SiO2 in the amorphous state, reaction Si-O + CH3OH → Si-OCH3 + H-O of one molecule with one Si-O bond, one site picked for a low-lying product, d(Si–O) = 1.62 Å, ∠Si–O–Si = 143°, attacked Si bound to 4 O, leaving O to 2 Si
functional: r2SCAN+rVV10
remark: not checked against measurements; a learned potential made the glass
ΔE(free molecule + empty glass → pre-reaction complex): -0.47 eV

intermediate in the aqueous oxidation of the Ge-Ge bond of GeH(GeH3)F-GeH3 (a cluster model of germanium) by H2O2, 3 further explicit waters, etchant at 1 mol/L, multistep oxidation; at this point: adduct
functional: B3LYP-D4/C-PCM
d(Ge–Ge) for the bond to the leaving group: 2.444 Å
Ge-O bond length (entering group): 2.032 Å
∠(new ligand–central atom–leaving group): 95 deg

gas-phase dissociation SiH2(nPr) → SiH(nPr) + H
functional: ωB97M-V//ωB97X-D3(BJ)
remark: not checked against measurements
energy required to break the bond at T = 0 K: 2.73 eV

SiH3N(C(CH3)(NCH3))(CH3)* → Me-amd* + SiH3* on the Rh(111) surface, Me-amd: N,N'-dimethylacetamidinate
functional: RPBE//rev-vdW-DF2
remark: it probably has a faster way to split; only an estimate, as no saddle converged; a reactant or product has no intact minimum
transition-state level on the energy profile, with the gas-phase reactant as zero: 0.30 eV

gas-phase dissociation In(NEtMe)3⁺ → In(NEtMe)2⁺ + NEtMe
functional: ωB97M-V//ωB97X-D3(BJ)
remark: not checked against measurements
dissociation energy at 0 K: 1.61 eV

bare ruthenium(0001), reaction [C2H5S]* + Ru(tmm)(CO)3 → [C2H5S]Ru(tmm)(CO)2* + CO (Ru(tmm)(CO)3 = tricarbonyl(trimethylenemethane)ruthenium) at a full inhibitor layer of ethanethiol (bound by EtSH → C2H5S* + ½ H2; 6.3 per nm²), 1.57 nm² surface unit cell
functional: r2SCAN+rVV10
remark: not checked against measurements; from a constrained structure, not a true saddle
apparent activation energy relative to the separated reactants: 4.82 eV
activation barrier from the adsorbed state: 5.25 eV

gaseous BH(OH)2, name: dihydroxyborane
functional: binary-encounter-Bethe (BEB) theory on Hartree-Fock orbitals with an ωB97M-V threshold
remark: not checked against measurements
total cross section for ionization by electron impact at 200 eV: 4.70 Å²
total cross section for ionization by electron impact at 500 eV: 2.91 Å²
total cross section for ionization by electron impact at 1000 eV: 1.80 Å²

decomposition of adsorbed Al(CH3)2ClI to adsorbed Al(CH3)2Cl and adsorbed I on aluminum-terminated θ-CuAl2(001) with 8.2 preadsorbed chlorine atoms per square nanometer, 1.46 nm² surface supercell
functional: RPBE//rev-vdW-DF2
remark: this method puts whole depositions too far uphill; the surface itself rearranges; the layer rearranges into a higher form than its reference, and a lower one may exist
ΔEr (each adsorbed species calculated separately): -0.35 eV